Calculated properties

LAK on r2SCAN geometries run on amorphous In-Ga-Zn oxide (In:Ga:Zn = 5:1:6), O atom (bonded to 1 In and 3 Zn at 1.97 to 2.19 Å), defect-free, quenched sample 2 (remark: such values missed their lab check; a learned potential made the glass) finished: ¹⁷O NMR quadrupolar coupling parameter C_Q = 2.63 MHz
r2SCAN meta-GGA run on amorphous In-Ga oxide (In:Ga = 2:1), O atom (bonded to 2 In and 1 Ga; 2.79 Å from the defect) at an O vacancy holding one H (charge +1; as H on metal; the missing O was bonded to 2 In and 1 Ga; nearest metals In at 2.0 Å, In at 2.1 Å, Ga at 2.8 Å, In at 3.1 Å and Ga at 3.2 Å) (remark: such values missed their lab check; a learned potential made the glass; includes a lasting rearrangement of the glass) finished: ¹⁷O NMR quadrupolar coupling parameter C_Q = 5.80 MHz, ηQ = 0.53
HSE06 on r2SCAN geometries run on InGaZnO4 (amorphous), O atom (bonded to 1 In and 3 Zn; 2.70 Å from the defect) at interstitial H (charge -1; as H on metal; nearest metals Ga at 1.7 Å, Zn at 1.8 Å, Ga at 2.9 Å, Zn at 2.9 Å and Ga at 3.2 Å) (remark: such values missed their lab check; a learned potential made the glass; usually not the lowest form at this charge) finished: ¹⁷O NMR quadrupolar coupling parameter C_Q = 2.12 MHz
LAK on r2SCAN geometries run on amorphous In-Ga-Zn oxide (In:Ga:Zn = 4:1:1), O atom (bonded to 2 In and 1 Zn; 2.40 Å from the defect) at interstitial H (charge -1; as H on metal; nearest metals In at 1.9 Å, In at 2.2 Å, In at 2.5 Å, In at 2.6 Å and Zn at 3.2 Å) (remark: such values missed their lab check; a learned potential made the glass; usually not the lowest form at this charge; includes a lasting rearrangement of the glass) finished: ¹⁷O NMR quadrupolar coupling parameter C_Q = 3.57 MHz
HSE06 on r2SCAN geometries run on amorphous multicomponent oxide with In, Ga and Zn cations in a mole ratio of 2:1:1, O atom (bonded to 3 In; 3.24 Å from the defect) at an O vacancy holding two H (charge 0; as two H on metals; the missing O was bonded to 2 In and 2 Zn; nearest metals Zn at 2.0 Å, In at 2.1 Å, In at 2.2 Å, Zn at 2.5 Å and Zn at 3.4 Å) (remark: such values missed their lab check; a learned potential made the glass) finished: ¹⁷O NMR quadrupolar coupling parameter C_Q = 5.25 MHz
HSE06 on r2SCAN geometries run on amorphous In-Ga-Zn oxide (In:Ga:Zn = 2:2:1), O atom (bonded to 2 Ga and 1 Zn at 1.80 to 1.92 Å), defect-free, quenched sample 7 (remark: such values missed their lab check; a learned potential made the glass) finished: ¹⁷O NMR quadrupolar coupling parameter C_Q = 5.08 MHz
r2SCAN meta-GGA run on a-InZnO (In:Zn = 2:1), O atom (bonded to 1 In and 3 Zn; 2.84 Å from the defect) at an O vacancy holding two H (charge +2; as one H on metal and a hydroxyl; the missing O was bonded to 2 In and 2 Zn; nearest metals In at 2.0 Å, Zn at 2.1 Å, In at 2.7 Å, Zn at 3.3 Å and Zn at 3.4 Å) (remark: such values missed their lab check; a learned potential made the glass) finished: ¹⁷O NMR quadrupolar coupling parameter C_Q = -2.34 MHz, ηQ = 0.49
r2SCAN meta-GGA run on amorphous multicomponent oxide with In, Ga and Zn cations in a mole ratio of 5:1:3, O atom (bonded to 2 In and 1 Zn; 3.05 Å from the defect) at interstitial H (charge -1; as a hydroxyl; nearest metals Zn at 2.6 Å, In at 2.8 Å, In at 2.9 Å, In at 3.1 Å and In at 3.1 Å) (remark: such values missed their lab check; a learned potential made the glass; metals trap two of the electrons, and in HSE06 such forms are almost never as stable as charge +1; includes a lasting rearrangement of the glass) finished: ¹⁷O NMR quadrupolar coupling parameter C_Q = 4.74 MHz, ηQ = 0.48